Calculated properties

| crystal | symmetry | case | functional | remark | surface energy [J/m2] |
|---|---|---|---|---|---|
| NbHf5C6(010) surface | No. 12 | t_film = 14.7 Å | r²SCAN | doubtful: it includes the strain energy of another functional's geometry | 3.76 |
| Fe2SrAs2(101) surface | No. 139 | t_film = 11.3 Å | r²SCAN | doubtful: it includes the strain energy of another functional's geometry | 0.38 |